Calculated properties

Within r2SCAN shifted to the HSE06 gap, M'-type terbium orthotantalate (remark: 4f levels left out) is found to have a photon energy at which the direct absorption coefficient reaches 1 μm⁻¹ of 6.11 eV, a calculated absorption edge offset above E$_{g}$ of 0.44 eV, a photon energy at which the direct absorption coefficient reaches 10 μm⁻¹ of 6.34 eV, a direct contribution to the absorption coefficient at 589 nm of 0.00 per μm and an ideal solar cell efficiency for a 0.5 μm thick absorber with direct absorption only of 0.0 %. Within r2SCAN shifted to the HSE06 gap, orthorhombic Ca$_{3}$B$_{2}$N$_{4}$ in Pnnm, No. 58 is found to have a photon energy at which the direct absorption coefficient reaches 1 μm⁻¹ of 4.59 eV, a calculated absorption edge offset above E$_{g}$ of 1.02 eV, a photon energy at which the direct absorption coefficient reaches 10 μm⁻¹ of 4.94 eV, a direct contribution to the absorption coefficient at 589 nm of 0.00 per μm and an ideal solar cell efficiency for a 0.5 μm thick absorber with direct absorption only of 0.0 %.